[PBEsol] AuGaSe2 (space group I-42m, #121): frequency of the lowest Γ-point optical mode (negative values denote imaginary frequencies) = 45.65 1/cm
[HSE06] Zn2HfO4 (space group Imma, #74), cadmium replacing zinc (Cd_{Zn}) (4-fold site), 1 of 8 replaced (remark: doubtful: it includes the strain energy of another functional's geometry): ΔE_sub = 0.86 eV
[LDA] AgSbSe3 (space group C2/m, #12): density of electronic states g(E) within roughly 0.2 eV on either side of the Fermi level = 0.532 states/eV per atom
[N12] Ta2Nb5 (space group I4/mmm, #139), (110) face, 9.3 Å thick film: density of electronic states g(E) within roughly 0.2 eV on either side of the Fermi level = 1.390 states/eV per atom